We ran optB88-vdW on hexagonal WHfN2 [P-6m2, no. 187] ((0001) plane strained biaxially by +1.5%) and found that its DOS near E_F (about ±0.2 eV) is 0.339 states/eV per atom, its mean carrier speed at the Fermi energy is 2.746 10⁵ m/s, its strain-induced change in total energy is 8.822 meV per atom and its average in-plane stress (σ_xx + σ_yy)/2 (tensile > 0) is 8.019 GPa.
We ran DFT (PBE) on ZrWMo2N4 [P2/m] (-1.5% uniaxial strain along [010]) and found that its DOS near E_F (about ±0.2 eV) is 0.451 states/eV per atom.
We ran DFT (PBE) on orthorhombic Ni2GeSi [Pmm2, no. 25] (+0.8% [100] uniaxial strain) and found that its DOS near E_F (about ±0.2 eV) is 0.321 states/eV per atom, its mean carrier speed at the Fermi energy is 5.705 10⁵ m/s, its strain-induced change in total energy is 0.103 meV per atom and its stress along the uniaxial loading direction (positive for tension) is 0.343 GPa.
We ran r2SCAN+D3(BJ) on rhombohedral GaInAsSb [R3m, no. 160] ((0001) plane strained biaxially by +3%) and found that its DOS near E_F (about ±0.2 eV) is 0.072 states/eV per atom.
When Re2AlB2 [Cmmm] is calculated with DFT (PBE), the DOS near E_F (about ±0.2 eV) is 0.305 states/eV per atom.
When tetragonal NbZrSr2O6 [P4/mmm, no. 123] is calculated with DFT (PBE), the DOS near E_F (about ±0.2 eV) is 0.202 states/eV per atom.
We ran DFT (PBE) on rhombohedral InCuTe2 [R3m, no. 160] and found that its DOS near E_F (about ±0.2 eV) is 0.124 states/eV per atom.
We ran DFT (PBE) on Sr2BiNbO6 [P4/mmm] and found that its DOS near E_F (about ±0.2 eV) is 0.132 states/eV per atom.
We ran DFT (PBEsol) on trigonal Nb3Zr3C4 [P-3m1, no. 164] (at 5 GPa) and found that its DOS near E_F (about ±0.2 eV) is 0.457 states/eV per atom.
We ran PW91 on a free-standing 2D crystal of NbTaPdS6 and found that its DOS near E_F (about ±0.2 eV) is 0.155 states/eV per atom.
We ran revPBE on tetragonal SnNbBa2O6 [P4/mmm, no. 123] ((001) plane strained biaxially by -0.75%) (remark: doubtful) and found that its DOS near E_F (about ±0.2 eV) is 0.135 states/eV per atom.
When tetragonal Bi2LaLi [P4/nmm, no. 129] (-1.5% [110] uniaxial strain) is calculated with rSCAN (remark: doubtful), the DOS near E_F (about ±0.2 eV) is 0.164 states/eV per atom.